We ran r2SCAN on the complex formed by H in an interstitial position and Ti incorporated on the Hf sublattice in HfSiO$_{4}$ (I4$_{1}$/amd, No. 141) and found that its metastable transition level above valence band (0/-1) is 4.79 eV and its metastable transition level above valence band (-1/-2) is 3.91 eV.
We ran HSE06 on the complex formed by N incorporated on the O sublattice and C incorporated on the O sublattice in monoclinic HfO$_{2}$ (remark: C_O–N_O(+7) may not be converged; a level of C_O–N_O may be missing) and found that its metastable transition level above valence band (+7/+6) is 0.96 eV and its metastable transition level below conduction band (+7/+6) is 4.72 eV.
When the complex formed by the Ga self-interstitial and B incorporated on the Ga sublattice in GaN (gallium nitride) is calculated with r2SCAN, the metastable transition level above valence band (+2/+1) is 0.54 eV.
We ran r2SCAN on the complex formed by an O vacancy and C incorporated on the O sublattice in m-ZrO$_{2}$ (remark: C_O–v_O(+6) may not be converged) and found that its metastable transition level above valence band (+6/+5) is 1.87 eV.
We ran HSE06 on the complex formed by a Se vacancy and a Se vacancy in ZnSe (zinc selenide) and found that its metastable transition level above valence band (+1/0) is 1.04 eV and its metastable transition level below conduction band (+1/0) is 1.37 eV.
We ran r2SCAN on P on Si's site next to interstitial O in β-Si3N4 (P63/m) (remark: the host may rearrange around P_Si–O_i(-3)) and found that its metastable transition level above valence band (-2/-3) is 3.24 eV.
We ran PBE0 on P incorporated on the Si sublattice in low quartz (SiO$_{2}$) and found that its metastable transition level above valence band (+1/0) is 6.79 eV and its metastable transition level above valence band (0/-1) is 6.05 eV.
When interstitial H in HfZrO4 (Pc) (an ordered alloy) is calculated with HSE06, the metastable transition level above valence band (+1/0) is 5.26 eV, the metastable transition level below conduction band (+1/0) is 0.32 eV, the metastable transition level above valence band (0/-1) is 2.76 eV and the metastable transition level below conduction band (0/-1) is 2.83 eV.
We ran r2SCAN on N on O's site next to N on O's site in beta-Ga2O3 (C2/m) and found that its metastable transition level above valence band (+2/+1) is 1.50 eV, its metastable transition level above valence band (+1/0) is 0.47 eV and its metastable transition level above valence band (-1/-2) is 2.34 eV.
When the complex formed by H in an interstitial position and N incorporated on the O sublattice in corundum (Al$_{2}$O$_{3}$) is calculated with r2SCAN (remark: N_O–H_i(+4) may not be converged; the host may rearrange around N_O–H_i(+4)), the metastable transition level above valence band (+4/+3) is -0.41 eV.
We ran r2SCAN on the complex formed by O incorporated on the N sublattice and Ge incorporated on the Al sublattice in AlN (aluminum nitride) and found that its metastable transition level above valence band (+2/+1) is 2.47 eV, its metastable transition level above valence band (+1/0) is 2.47 eV, its metastable transition level above valence band (0/-1) is 4.88 eV and its metastable transition level above valence band (-1/-2) is 4.69 eV.
When the complex formed by N incorporated on the C sublattice and F incorporated on the C sublattice in 4H-SiC (P6$_{3}$mc, No. 186) is calculated with HSE06, the metastable transition level above valence band (+3/+2) is 0.48 eV, the metastable transition level below conduction band (+3/+2) is 2.66 eV, the metastable transition level above valence band (+2/+1) is 2.47 eV, the metastable transition level below conduction band (+2/+1) is 0.67 eV, the metastable transition level above valence band (+1/0) is 1.94 eV and the metastable transition level below conduction band (+1/0) is 1.20 eV.
When the complex formed by an O vacancy and an O vacancy in bixbyite In$_{2}$O$_{3}$ (Ia-3, No. 206) is calculated with r2SCAN, the metastable transition level above valence band (+4/+3) is 0.90 eV and the metastable transition level above valence band (+3/+2) is 0.54 eV.
We ran HSE06 on Ge incorporated on the Y sublattice in cubic Y$_{2}$O$_{3}$ and found that its metastable transition level above valence band (+1/0) is 4.24 eV, its metastable transition level below conduction band (+1/0) is 1.42 eV, its metastable transition level above valence band (0/-1) is 3.05 eV and its metastable transition level below conduction band (0/-1) is 2.60 eV.
When the complex formed by an In vacancy and Hf incorporated on the In sublattice in InGaZnO$_{4}$ (indium gallium zinc oxide) (P2/m, No. 10) (ordered alloy phase) is calculated with r2SCAN (remark: the host may rearrange around Hf_In–v_In(+1); Hf_In–v_In can rearrange into a lower defect), the metastable transition level above valence band (+1/0) is -0.03 eV.
When F on O's site next to a vacancy of Ti in rutile TiO2 (P42/mnm) is calculated with r2SCAN (remark: sensitive to the host's soft mode; the host may rearrange around F_O–v_Ti(+1); the host may rearrange around F_O–v_Ti(0); F_O–v_Ti can rearrange into a lower defect), the metastable transition level above valence band (+1/0) is 0.60 eV.